InGaAlN3 (space group P3m1), at a pressure of 5 GPa / LMBJ / theoretical band gap Eg 1.88 eV
Ti3Nb2AlRu6 (space group C2/m) / revTPSS / theoretical band gap Eg 0.00 eV
La2NiZnSi2 (space group Pmm2) / r2SCAN / theoretical band gap Eg 0.00 eV
Pb4Sn2S2Te3Se (space group C2) / PBEsol (remark: doubtful: it relaxed to a cell whose proportions differ from the given one's by over 8%) / theoretical band gap Eg 0.00 eV